Within transition-state theory on optB88-vdW//r2SCAN+rVV10, the reaction ethanedithiol → C2H5S2* + H* (by S-H scission, opening one of the surface's Si-O bonds; ethanedithiol = 1,2-ethanedithiol) on a-SiO<sub>2</sub> (4.1 OH/nm²) (1.45 nm² cell, gas at 10 Pa) (remark: r2SCAN+rVV10 missed its lab check on sticking probabilities; one patch of a glass that a learned potential made; the slab has a lower form) is found to have an Arrhenius activation energy at 250 °C, relative to the adsorbed state of 1.48 eV, a log10 of the first-order rate constant for reaction of the adsorbed species, in s⁻¹, at 250 °C of -2.7, a base-10 logarithm of the reverse rate coefficient in s⁻¹ at 250 °C of 4.3 and a log10(forward TOF / s⁻¹) at 250 °C, without the back reaction of -5.5.